Within r2SCAN with HSE06 band edges, an YSi/Ge (111) Schottky contact is found to have an n-type Schottky barrier height of 0.433 eV and a p-type Schottky barrier height of 0.220 eV. 1L-LaOBr/1L-SnS was studied in r2SCAN+rVV10 with HSE06 band edges (remark: this method failed a lab check: barrier for holes), where its valence band lineup (SnS measured from LaOBr) equals 2.88 eV. ZnGa2O4 (110) on an AlSb (110) substrate was studied in r2SCAN+rVV10, where its interfacial work of separation equals 1.51 J/m2, its shortest interatomic distance across the interface equals 1.79 Å and its interfacial dipole equals 0.0239 eV. single-layer Bi2Te3 in contact with Mg (0001) was studied in r2SCAN+rVV10 with HSE06 band edges (remark: this method failed a lab check: a barrier's change between two contacts, against spectra), where its p-type Schottky barrier height equals 1.51 eV. A (20-21) slab of YCuAl (P-62m, hexagonal) was studied in DFT-r2SCAN, where its surface energy per unit area equals 1.4 J/m2. Within DFT-r2SCAN, 2H-SiC (P6_3mc, hexagonal) is found to have a modulus of elasticity in shear of 201 GPa and an E of 466 GPa. When SiC (hexagonal (α), P63mc) is measured, the shear modulus is 168.3 GPa (293 K). When SiC (α (6H), P63mc) is measured, the Young's modulus is 450 GPa. Within r2SCAN+rVV10, LiAlGe (110) on an InP (110) substrate is found to have an interfacial work of separation of 1.87 J/m2, a shortest interatomic distance across the interface of 2.41 Å and an interfacial dipole of -0.456 eV. Within r2SCAN+rVV10, BiTaO4 (110) on an AlGaN2 (010) [wurtzite (10-10)] substrate, lattice match 2 is found to have an interfacial work of separation of 1.55 J/m2, a shortest interatomic distance across the interface of 1.88 Å and an interfacial dipole of -0.183 eV. Ag3Sn (001) on a TiC (100) substrate was studied in r2SCAN+rVV10, where its interfacial work of separation equals 1.67 J/m2, its shortest interatomic distance across the interface equals 2.26 Å and its contact potential difference Φ(Ag3Sn) − Φ(TiC) equals -0.180 eV. La2GeAs (Cmcm, orthorhombic) was studied in DFT-r2SCAN, where its ρ_calc equals 6.13 g/cm³, its signed distance to the hull of all other phases (positive above) equals 19 meV per atom, its cohesive energy Ec equals 5.02 eV atom⁻¹ and its density of states at the Fermi energy equals 0.42 per eV per atom. K(110) on Ti-ended Ti3AlC2(0001) (312 MAX structure) was studied in r2SCAN+rVV10, where its interfacial work of separation equals 1.05 J/m2, its work of adhesion (limited to the metal's work of cohesion) equals 0.265 J/m2, its wetting angle θ equals 0 deg and its interface distance d_int equals 3.37 Å. Within r2SCAN with HSE06 band edges, V on InAs(001) (remark: this method failed a lab check: a barrier's change between two contacts on one III–V crystal; this method failed a lab check: a barrier's change between two nitrides or other such compounds on Si or Ge) is found to have an n-type Schottky barrier height of -0.376 eV and a p-type Schottky barrier height of 0.625 eV. Within r2SCAN+rVV10 with HSE06 band edges, Pnma Tl2BeF4(001) on I-42d CuInS2(110) is found to have a valence band lineup (Tl2BeF4 measured from CuInS2) of -1.95 eV and a conduction band lineup (Tl2BeF4 measured from CuInS2) of 1.93 eV. a-Zr0.8Al0.2O1.9/4H-SiC was studied in DFT-r2SCAN (remark: a learned potential made the glass), where its insulator density equals 4.82 g/cm³ and its high-frequency dielectric constant of the insulator equals 4.13. Ru (0001) in contact with orthorhombic perovskite-type CaZrO3 (001) was studied in r2SCAN+rVV10 (remark: this method failed a lab check: a work of adhesion's change between two substrates), where its interfacial work of separation equals 1.63 J/m2, its work of adhesion (limited to the metal's work of cohesion) equals 1.63 J/m2 and its wetting angle θ equals 120 deg. W3Ta on an a-Al2O3 substrate was studied in r2SCAN with HSE06 band edges (remark: a learned potential made the glass; doubtful), where its p-type Schottky barrier height equals 4.34 eV. a KLaO2 (10-14)/SrTiO3 (110) stack was studied in r2SCAN+rVV10 with HSE06 band edges, where its valence band lineup (KLaO2 measured from SrTiO3) equals 1.46 eV and its conduction band lineup (KLaO2 measured from SrTiO3) equals 3.25 eV. the Zr (0001)/ZnSe (110) interface was studied in r2SCAN+rVV10 with HSE06 band edges (remark: this method failed a lab check: a barrier's change between two metals on one substrate), where its n-type Schottky barrier height equals 0.212 eV and its p-type Schottky barrier height equals 2.13 eV. Within r2SCAN+rVV10 with HSE06 band edges, a MgSe2 (100)/NaBr (100) stack is found to have a valence band lineup (MgSe2 measured from NaBr) of 1.91 eV and a conduction band lineup (MgSe2 measured from NaBr) of -0.761 eV. Within r2SCAN+rVV10, Ge2ON2 (110) on a Ca3Ti2O7 (110) substrate is found to have an interfacial work of separation of 1.92 J/m2, a shortest interatomic distance across the interface of 1.80 Å and an interfacial dipole of 1.00 eV. HoAs (100) on a Ba5Sb4 (100) substrate was studied in r2SCAN+rVV10 (remark: this method failed a lab check: work of separation), where its interfacial work of separation equals 0.817 J/m2. Within r2SCAN+rVV10, Pt (111) on a Ba2Bi2O5 (100) substrate (remark: this method failed a lab check: work of separation) is found to have an interfacial work of separation of 1.23 J/m2. Within r2SCAN+rVV10 with HSE06 band edges, P4/nbm BaAl2Te4(100) on P42/mnm TiO2(110) is found to have a valence band lineup (BaAl2Te4 measured from TiO2) of 2.60 eV and a conduction band lineup (BaAl2Te4 measured from TiO2) of 1.24 eV. CdTe (111)A on a Bi2Te3 (0001) substrate, lattice match 2 was studied in r2SCAN+rVV10, where its interfacial work of separation equals 0.344 J/m2, its shortest interatomic distance across the interface equals 3.18 Å and its interfacial dipole equals 0.170 eV.